PW6B95-D3(BJ)//ωB97X-D3(BJ) run on gas-phase silylation reaction Al(CH3)3 + Si2H6 → Al(SiH3)(CH3)2 + SiH3CH3 (remark: not checked against measurements) finished: enthalpy change of the reaction at 298 K = -0.1 kJ mol⁻¹
ωB97M-V//PBE0-D3(BJ) run on gas-phase reaction SiF3(OiPr) → SiF3(OH) + propene (remark: not checked against measurements) finished: reaction enthalpy ΔHr at T = 298 K = 63.9 kJ mol⁻¹, reaction Gibbs free energy at 298 K and 1 bar = 12 kJ mol⁻¹, reaction Gibbs free energy at 500 K and 1 bar = -25 kJ mol⁻¹, reaction Gibbs free energy at 700 K and 1 bar = -63 kJ mol⁻¹
r2SCAN-D4//PBE0-D3(BJ) run on the gas-phase reaction Zr(NMe2)4 + HF → ZrF(NMe2)3 + HNMe2 (remark: not checked against measurements) finished: reaction enthalpy ΔHr at T = 298 K = -124.7 kJ mol⁻¹
PW6B95-D3(BJ)//ωB97X-D3(BJ) run on gas-phase reaction Mo(CO)5 + C6H5OH → MoH(OC6H5)(CO)5, second reactant: a molecular model of a phenolic hydroxyl; surface modeled: an oxidised carbon mask, or a resist (remark: not checked against measurements; the product's new H bridges the metal and a ligand's carbon) finished: enthalpy change of the reaction at 298 K = 36.6 kJ mol⁻¹
ωB97M-V//ωB97X-D3(BJ) run on gas-phase reaction Hf(CH3)2Cp2 + SiH(OSiH3)3 → Hf(Si(OSiH3)3)(CH3)2Cp + CpH, second reactant: a molecular model of a hydride; surface modeled: silica (remark: not checked against measurements) finished: enthalpy change of the reaction at 298 K = 211.9 kJ mol⁻¹, Gibbs free energy change for the reaction at 100 °C and 1 bar = 197.3 kJ mol⁻¹, Gibbs free energy change for the reaction at 200 °C and 1 bar = 195.0 kJ mol⁻¹, Gibbs free energy change for the reaction at 300 °C and 1 bar = 193.0 kJ mol⁻¹, Gibbs free energy change for the reaction at 400 °C and 1 bar = 191.3 kJ mol⁻¹
ωB97M-V//ωB97X-D3(BJ) run on the gas-phase reaction CH3C(O)OH + Si(OH)3(Si(OH)3) → SiH(OH)3 + Si(OH)3(OC(O)(CH3)), second reactant: a molecular model of an oxygen vacancy, which is an Si-Si bond; surface modeled: silica (remark: not checked against measurements) finished: enthalpy change of the reaction at 298 K = -138.2 kJ mol⁻¹, Gibbs free energy change for the reaction at 100 °C and 1 bar = -141.0 kJ mol⁻¹, Gibbs free energy change for the reaction at 200 °C and 1 bar = -142.0 kJ mol⁻¹, Gibbs free energy change for the reaction at 300 °C and 1 bar = -143.0 kJ mol⁻¹, Gibbs free energy change for the reaction at 400 °C and 1 bar = -144.1 kJ mol⁻¹
r2SCAN-D4//ωB97X-D3(BJ) run on gas-phase reaction Rh(CH2CHCH2)(CO)2 + HCOOH → Rh(HCOO)(CO)2 + CH3CHCH2 (remark: the same calculation in ωB97M-V missed its lab check on transition metals' reaction enthalpies) finished: enthalpy change of the reaction at 298 K = -5.9 kJ mol⁻¹
optB88-vdW//PBE0-D3(BJ) run on the gas-phase reaction HMe-amd → CH3NCCH2 + CH3NH2, HMe-amd: N,N'-dimethylacetamidine (remark: not checked against measurements) finished: reaction enthalpy ΔrH at T = 298 K = 140.0 kJ mol⁻¹
PBE0-D3(BJ)//ωB97X-D3(BJ) run on gas-phase formation of SiHCl2CH2CH3 and Zn(C2H5)Cl from SiHCl3 and Zn(C2H5)2 via ligand exchange (remark: not checked against measurements) finished: enthalpy change of the reaction at 298 K = -92.9 kJ mol⁻¹
r2SCAN-D4//PBE0-D3(BJ) run on the gas-phase reaction SbEt3 + HF → SbEt2F + C2H6 (remark: not checked against measurements) finished: reaction enthalpy ΔHr at T = 298 K = -89.8 kJ mol⁻¹
ωB97M-V//ωB97X-D3(BJ) run on TiCl4 + HN(CH3)2 → Ti(N(CH3)2)Cl3 + HCl (protonolysis, gas phase) (remark: this method missed its lab check on transition metals' reaction enthalpies) finished: enthalpy change of the reaction at 298 K = 24.0 kJ mol⁻¹, Gibbs free energy change for the reaction at 100 °C and 1 bar = 25.5 kJ mol⁻¹, Gibbs free energy change for the reaction at 200 °C and 1 bar = 26.2 kJ mol⁻¹, Gibbs free energy change for the reaction at 300 °C and 1 bar = 26.8 kJ mol⁻¹, Gibbs free energy change for the reaction at 400 °C and 1 bar = 27.3 kJ mol⁻¹
ωB97M-V//PBE0-D3(BJ) run on gas-phase reaction MoH2(EtCp)2 → MoH2(EtCp) + EtCp (remark: not checked against measurements; unsure, as CCSD(T) disagrees; a ground state's spin is unsure) finished: reaction enthalpy ΔrH at T = 298 K = 480.9 kJ mol⁻¹
CCSD(T)//PBE0-D3(BJ) run on gas-phase reaction Si2Cl6 → 2 SiCl3 (remark: not checked against measurements) finished: reaction enthalpy ΔrH at T = 298 K = 323.8 kJ mol⁻¹
ωB97M(2)//PBE0-D3(BJ) run on gas-phase reaction SiH(NMe2)3 → Si(NMe2)2 + HNMe2 (remark: not checked against measurements) finished: reaction enthalpy ΔHr at T = 298 K = 194.7 kJ mol⁻¹
ωB97M(2)//PBE0-D3(BJ) run on gas-phase reaction Al(CH2CHCH2)I2 → AlI + CH2CHCH2I (remark: not checked against measurements) finished: reaction enthalpy ΔrH at T = 298 K = 246.4 kJ mol⁻¹
r2SCAN-D4//ωB97X-D3(BJ) run on gas-phase ligand exchange Ru(C2H5)Cp(CO)2 + SiCl4 → RuCpCl(CO)2 + SiCl3CH2CH3 (remark: not checked against measurements) finished: enthalpy change of the reaction at 298 K = -17.4 kJ mol⁻¹
PBE0-D3(BJ)//ωB97X-D3(BJ) run on the gas-phase reaction Si(CH3)3(NHSi(CH3)3) + SiH(OSiH3)3 → Si(CH3)3(Si(OSiH3)3) + Si(CH3)3(NH2), second reactant: a molecular model of a hydride; surface modeled: silica (remark: not checked against measurements) finished: enthalpy change of the reaction at 298 K = 70.8 kJ mol⁻¹
PBE0-D3(BJ)//ωB97X-D3(BJ) run on gas-phase abstraction Rh(acac)(cod) + H → Rh(cyclo[CH2CH2CHCHCH2CHCHCH])(acac) + H2, acac: acetylacetonate, cod: 1,5-cyclooctadiene (remark: the same calculation in ωB97M-V missed its lab check on transition metals' reaction enthalpies) finished: enthalpy change of the reaction at 298 K = -57.4 kJ mol⁻¹
PBE0-D3(BJ)//ωB97X-D3(BJ) run on the gas-phase ligand exchange MoO2Br2 + SiCl4 → MoO2BrCl + SiBrCl3 (remark: not checked against measurements) finished: enthalpy change of the reaction at 298 K = 11.1 kJ mol⁻¹
CCSD(T)//PBE0-D3(BJ) run on gas-phase reaction TiCpCl3 → TiCpCl2 + Cl (remark: not checked against measurements) finished: reaction enthalpy ΔrH at T = 298 K = 354.3 kJ mol⁻¹
RPBE//PBE0-D3(BJ) run on gas-phase reaction AlH2(dmap) → AlH(CH3N(CH3)CH2CH(CH2)O) + H2, dmap: 1-dimethylamino-2-propoxide (remark: not checked against measurements) finished: reaction enthalpy ΔrH at T = 298 K = 111.9 kJ mol⁻¹
ωB97M-V//PBE0-D3(BJ) run on gas-phase reaction Y(NiPr2)3 → Y(NHiPr)(NiPr2)2 + propene (remark: not checked against measurements) finished: reaction enthalpy ΔHr at T = 298 K = 81.2 kJ mol⁻¹, reaction Gibbs free energy at 298 K and 1 bar = 20 kJ mol⁻¹, reaction Gibbs free energy at 500 K and 1 bar = -22 kJ mol⁻¹, reaction Gibbs free energy at 700 K and 1 bar = -63 kJ mol⁻¹
PBE0-D3(BJ)//ωB97X-D3(BJ) run on the gas-phase reaction SiCl3(CH2CH2CH3) + Si(OH)(OSiH3)3 → SiCl2(OH)(CH2CH2CH3) + SiCl(OSiH3)3, second reactant: a molecular model of a lone silanol; surface modeled: silica (remark: not checked against measurements) finished: enthalpy change of the reaction at 298 K = -3.0 kJ mol⁻¹
PBE0-D3(BJ) run on the gas-phase reaction HfCp2(OtBu)2 → HfCp2(OH)(OtBu) + Me2C=CH2 (remark: not checked against measurements) finished: reaction enthalpy ΔHr at T = 298 K = 75.0 kJ mol⁻¹, entropy of reaction, ΔS_rxn (T = 298 K, P = 1 bar) = 188 J/(mol K)
CCSD(T)//ωB97X-D3(BJ) run on the gas-phase abstraction PtF6 + SiH3 → PtF5 + SiH3F (remark: the same calculation in ωB97M-V missed its lab check on transition metals' reaction enthalpies; strong spin-orbit coupling is left out) finished: enthalpy change of the reaction at 298 K = -450.1 kJ mol⁻¹
ωB97M-V//ωB97X-D3(BJ) run on the gas-phase oxidative addition Ru(Me-amd)2(CO) + HCl → RuH(Me-amd)2Cl(CO), Me-amd: N,N'-dimethylacetamidinate (remark: this method missed its lab check on transition metals' reaction enthalpies; a species has a lower, rearranged form) finished: enthalpy change of the reaction at 298 K = -65.6 kJ mol⁻¹, Gibbs free energy change for the reaction at 100 °C and 1 bar = 2.4 kJ mol⁻¹, Gibbs free energy change for the reaction at 200 °C and 1 bar = 19.1 kJ mol⁻¹, Gibbs free energy change for the reaction at 300 °C and 1 bar = 35.4 kJ mol⁻¹, Gibbs free energy change for the reaction at 400 °C and 1 bar = 51.4 kJ mol⁻¹
ωB97M(2)//PBE0-D3(BJ) run on gas-phase reaction Ge2H6 + NH3 → GeH2(GeH3)(NH2) + H2 (remark: not checked against measurements) finished: reaction enthalpy ΔHr at T = 298 K = 20.0 kJ mol⁻¹
PBE0-D3(BJ)//ωB97X-D3(BJ) run on gas-phase reaction TiCl4 + cyclo[CH2SiH2CH2SiH2] → Ti(CH2SiH2CH2SiH2Cl)Cl3, second reactant: a molecular model of a carbosilane ring of two Si; surface modeled: a low-k organosilicate (remark: not checked against measurements) finished: enthalpy change of the reaction at 298 K = -44.1 kJ mol⁻¹
r2SCAN-D4//PBE0-D3(BJ) run on the gas-phase reaction Te(NEtMe)2 + NH3 → Te(NH2)(NEtMe) + HNEtMe (remark: not checked against measurements) finished: reaction enthalpy ΔHr at T = 298 K = 8.8 kJ mol⁻¹
ωB97M(2)//PBE0-D3(BJ) run on the gas-phase reaction Al(acac)Cl2 → AlCl2 + acac, acac: acetylacetonate (remark: not checked against measurements) finished: reaction enthalpy ΔrH at T = 298 K = 586.0 kJ mol⁻¹
CCSD(T)//ωB97X-D3(BJ) run on gas-phase reaction TaF5 + HCOOH → Ta(HCOO)F4 + HF (remark: the same calculation in ωB97M-V missed its lab check on transition metals' reaction enthalpies) finished: enthalpy change of the reaction at 298 K = -11.8 kJ mol⁻¹
ωB97M(2)//PBE0-D3(BJ) run on the gas-phase reaction Ta(CH3)3Cl2 → Ta(CH3)3Cl + Cl (remark: not checked against measurements) finished: reaction enthalpy ΔrH at T = 298 K = 427.5 kJ mol⁻¹